DFT results

Within r²SCAN, Y<sub>8</sub>CP<sub>3</sub>Se<sub>4</sub> (R-3m) is found to have a CIELAB lightness L* of 57, a CIELAB a* of -6, a b* value of -3 and a CIELAB chroma of 7.
YAgZn2 (Fm-3m) was studied in r²SCAN, where its ε<sub>2</sub> at 3 eV excluding the intraband (Drude) term equals 9.9 and its ε<sub>2</sub> at 5 eV excluding the intraband (Drude) term equals 7.1.
Within r²SCAN, CaCrPa<sub>2</sub>O<sub>8</sub> (Cmmm) is found to have a calculated bandgap of 0.71 eV.
Ag<sub>9</sub>InAl<sub>2</sub> (P4/mmm) was studied in r²SCAN, where its Ag 4d partial density of states at the Fermi level per eV per Ag atom equals 0.051, its In 5s partial density of states at the Fermi level per eV per In atom equals 0.095, its In 5p partial density of states at the Fermi level per eV per In atom equals 0.57 and its Al 3p partial density of states at the Fermi level per eV per Al atom equals 0.61.
Ni3GaB (P63/mmc) was studied in r²SCAN (remark: metallic, and in good metals electrons carry most of the heat), where its B/G equals 2.91, its compressional wave velocity equals 6.00 km s⁻¹, its transverse wave speed c<sub>T</sub> equals 2.91 km s⁻¹, its average acoustic velocity equals 3.27 km s⁻¹, its Debye temperature T<sub>D</sub> equals 447 K and its amorphous limit of the lattice thermal conductivity equals 1.4 W/m·K.
Sc<sub>2</sub>Ga (P6<sub>3</sub>/mmc) was studied in r²SCAN, where its C<sub>11</sub> equals 138 GPa, its C<sub>12</sub> equals 74.8 GPa, its C<sub>13</sub> equals 32.7 GPa, its C<sub>33</sub> equals 144 GPa and its C<sub>44</sub> equals 58.0 GPa.
Within r²SCAN, CdSbAsO6 (P-31c) is found to have an electron effective mass of 0.28 m₀.
Within r²SCAN, Mg<sub>2</sub>SnO<sub>4</sub> (Pbam) is found to have an electron effective mass of 0.34 m₀.
Within r²SCAN, ZrRhCu<sub>4</sub> (F-43m) is found to have an EFG V<sub>zz</sub> (Zr) of 0.00 ×10²¹ V/m², an EFG V<sub>zz</sub> (Rh) of 0.00 ×10²¹ V/m², an EFG V<sub>zz</sub> (Cu) of -0.80 ×10²¹ V/m², an EFG asymmetry parameter η at the Cu site of 0.00, a magnitude of the Cu quadrupole coupling constant of 4.24 MHz and a highest-frequency Cu NQR line of 2.12 MHz.
Sc4Ag2AuIn (R-3m) was studied in r²SCAN, where its density of states at the Fermi level with spin-orbit coupling equals 0.68 per eV per atom.
ThAsS (P4/nmm) was studied in r²SCAN, where its magnitude of the As quadrupole coupling constant equals 157 MHz, its highest-frequency As NQR line equals 78.5 MHz, its EFG V<sub>zz</sub> (S) equals -2.49 ×10²¹ V/m², its EFG asymmetry parameter η at the S site equals 0.00, its magnitude of the S quadrupole coupling constant equals 4.18 MHz and its highest-frequency S NQR line equals 2.09 MHz.
Within r²SCAN, Ba2SrMoO6 (I4/m) is found to have an EFG V<sub>zz</sub> (Ba) of -11.2 ×10²¹ V/m², an EFG asymmetry parameter η at the Ba site of 0.00, a magnitude of the Ba quadrupole coupling constant of 64.1 MHz, a highest-frequency Ba NQR line of 32.1 MHz, an EFG V<sub>zz</sub> (Sr) of -0.37 ×10²¹ V/m² and an EFG asymmetry parameter η at the Sr site of 0.00.
Within r²SCAN, Fe<sub>2</sub>Co<sub>4</sub>Zn<sub>2</sub>C (I4/mmm) is found to have a Fe 3d partial density of states at the Fermi level per eV per Fe atom of 0.26, a Co 3d partial density of states at the Fermi level per eV per Co atom of 0.27, a Zn 3d partial density of states at the Fermi level per eV per Zn atom of 0.009 and a C 2p partial density of states at the Fermi level per eV per C atom of 0.14.
Within r²SCAN, PdPt<sub>6</sub>Sn (P4/mmm) is found to have a mean Pd Bader volume of 13.9 Å^3, a mean Pt Bader volume of 16.5 Å^3 and a mean Sn Bader volume of 13.0 Å^3.
ZrRhSi (P2<sub>1</sub>/m) was studied in r²SCAN, where its ε<sub>2</sub> at 0.5 eV excluding the intraband (Drude) term equals 43, its ε<sub>2</sub> at 0.75 eV excluding the intraband (Drude) term equals 32, its ε<sub>2</sub> at 1 eV excluding the intraband (Drude) term equals 24, its ε<sub>2</sub> at 1.25 eV excluding the intraband (Drude) term equals 21, its ε<sub>2</sub> at 1.5 eV excluding the intraband (Drude) term equals 23 and its ε<sub>2</sub> at 2 eV excluding the intraband (Drude) term equals 23.
C4H4N6S4Zn (P212121) was studied in r2SCAN+rVV10, where its modulus of rigidity (G) equals 10.4 GPa, its Young's modulus of elasticity equals 26.2 GPa, its Poisson's ratio equals 0.26, its ρ<sub>calc</sub> equals 2.20 g/cm^3, its bulk modulus B equals 17.8 GPa and its A<sub>U</sub> equals 0.44.
Within r²SCAN, MoRh<sub>2</sub>Pt (Amm2) is found to have a reflectance at 450 nm of 72 %, a reflectance at 550 nm of 66 %, a reflectance at 633 nm of 65 % and a reflectance at 650 nm of 65 %.
Within r²SCAN, HfZrRh<sub>2</sub> (Cmcm) is found to have an ε<sub>2</sub> at 3 eV excluding the intraband (Drude) term of 13 and an ε<sub>2</sub> at 5 eV excluding the intraband (Drude) term of 14.
Within r²SCAN, LaPt<sub>3</sub>Ga<sub>6</sub> (P2<sub>1</sub>/m) is found to have an E<sub>f</sub> of -0.77 eV per atom.
Within r²SCAN, Y<sub>3</sub>Ni<sub>2</sub>Si<sub>3</sub> (Cmcm) is found to have a d<sub>NN</sub>(Ni–Si) of 2.37 Å and a d<sub>NN</sub>(Y–Si) of 2.88 Å.
Al<sub>2</sub>GeSe<sub>4</sub> (Cccm) was studied in r²SCAN, where its energy offset between the first and second valence bands equals 0.00 eV.
RbLiCdS2 (I-4m2) was studied in r2SCAN+rVV10 shifted to the HSE06 gap, where its refractive index in the long-wavelength limit equals 2.08, its clamped-ion dielectric permittivity ε(∞) equals 4.31, its refractive index at 589 nm equals 2.16, its birefringence Δn at long wavelengths equals 0.029, its birefringence Δn at 589 nm equals 0.031 and its constringence equals 15.
Within r2SCAN+rVV10, Cs<sub>2</sub>YScTe<sub>4</sub> (P2/m) is found to have a calculated minimum direct band gap with spin-orbit coupling of 0.99 eV.
filled skutterudite LaRu4As12 (Im-3) was studied in r²SCAN, where its ⟨q<sub>Bader</sub>⟩(La) equals 1.68 e, its ⟨q<sub>Bader</sub>⟩(Ru) equals -0.07 e and its ⟨q<sub>Bader</sub>⟩(As) equals -0.12 e.